Computed values

Task: estimate the BEEF-vdW result for tetragonal InGaAsSb (P4/mmm, tetragonal).
Answer: D(E) averaged from about 0.2 eV below to about 0.2 eV above EF 0.624 states/eV per atom and ⟨vF⟩ 7.589 10⁵ m/s

Q: What does DFT-PBEsol give for monoclinic BaLaFeAsO₆ (Cm, monoclinic)?
A: The D(E) averaged from about 0.2 eV below to about 0.2 eV above EF is 0.397 states/eV per atom, the spin polarization around the Fermi energy is -94.93 % and the highest spin moment of any atom is 3.558 Bohr magnetons.

Q: What does DFT-r2SCAN give for cubic intermetallic Nb₆NiCu (Pm3̄, cubic)?
A: The D(E) averaged from about 0.2 eV below to about 0.2 eV above EF is 1.273 states/eV per atom, the arithmetic mean of the Voigt and Reuss shear moduli is 79.36 GPa, the E_Hill is 208.1 GPa, the stiffness matrix element C11 is 344.2 GPa, the stiffness matrix element C12 is 103.8 GPa and the stiffness matrix element C44 is 59.74 GPa.

Q: What does vdW-DF-cx give for orthorhombic intermetallic Hf₂Rh₂Zn (Immm, orthorhombic)?
A: The D(E) averaged from about 0.2 eV below to about 0.2 eV above EF is 0.721 states/eV per atom.

Q: What does DFT-r2SCAN give for HfZrTaTe6 (Cm)?
A: The D(E) averaged from about 0.2 eV below to about 0.2 eV above EF is 0.426 states/eV per atom.

Q: What does MS-B86bl give for trigonal SbGa₃N₂P₂ (P3m1, trigonal)?
A: The D(E) averaged from about 0.2 eV below to about 0.2 eV above EF is 0.205 states/eV per atom.

Task: estimate the DFT (LDA) result for purple plague (AuAl₂) (Fm3̄m, cubic) (shear strain of +3% between the [001] and [110] directions).
Answer: D(E) averaged from about 0.2 eV below to about 0.2 eV above EF 0.295 states/eV per atom and ⟨vF⟩ 11.10 10⁵ m/s

Q: What does rMS-RPBEl give for TaVS2Se2 (R3m)?
A: The D(E) averaged from about 0.2 eV below to about 0.2 eV above EF is 0.482 states/eV per atom, the spin polarization around the Fermi energy is 1.25 % and the highest spin moment of any atom is 1.055 Bohr magnetons.

Q: What does WC give for tetragonal intermetallic Cu₂RhAl₃ (P4/mmm, tetragonal)?
A: The D(E) averaged from about 0.2 eV below to about 0.2 eV above EF is 0.349 states/eV per atom.

Task: estimate the WC result for hexagonal zirconium ruthenium silicide ZrRuSi (P6̄2m, hexagonal) (shear strain of +1.2% between the [11̄00] and [0001] directions).
Answer: D(E) averaged from about 0.2 eV below to about 0.2 eV above EF 0.472 states/eV per atom

Task: estimate the DFT-PBEsol result for orthorhombic hafnium cobalt nickel silicide HfCoNiSi₂ (Cccm, orthorhombic) ((001) plane strained biaxially by -1.2%).
Answer: D(E) averaged from about 0.2 eV below to about 0.2 eV above EF 0.596 states/eV per atom, strain energy 4.924 meV/atom and average of the two in-plane principal stresses (tension taken as positive) -4.863 GPa

Q: What does DFT-r2SCAN give for TiV2CrN4 (Cmmm)?
A: The D(E) averaged from about 0.2 eV below to about 0.2 eV above EF is 0.612 states/eV per atom, the spin polarization around the Fermi energy is 45.34 % and the highest spin moment of any atom is 2.734 Bohr magnetons.

Q: What does PBEsol+SOC give for rhombohedral intermetallic Fe₆IrAl (R3̄m, rhombohedral)?
A: The D(E) averaged from about 0.2 eV below to about 0.2 eV above EF is 0.802 states/eV per atom, the highest spin moment of any atom is 2.521 Bohr magnetons and the maximum absolute local orbital moment is 0.118 Bohr magnetons.

Q: What does DFT-HSE06 give for tetragonal Hg₂SnS₂Te (I4/mmm, tetragonal) (at a pressure of 3 GPa)?
A: The D(E) averaged from about 0.2 eV below to about 0.2 eV above EF is 0.210 states/eV per atom.

Task: estimate the rVV10 result for hexagonal intermetallic RhCo₆Pt (P6̄m2, hexagonal).
Answer: D(E) averaged from about 0.2 eV below to about 0.2 eV above EF 0.833 states/eV per atom, spin polarization around the Fermi energy -40.93 % and highest spin moment of any atom 1.715 Bohr magnetons

Q: What does DFT-PBEsol give for cubic intermetallic Cu₃In (Fm3̄m, cubic)?
A: The D(E) averaged from about 0.2 eV below to about 0.2 eV above EF is 0.268 states/eV per atom and the ⟨vF⟩ is 12.36 10⁵ m/s.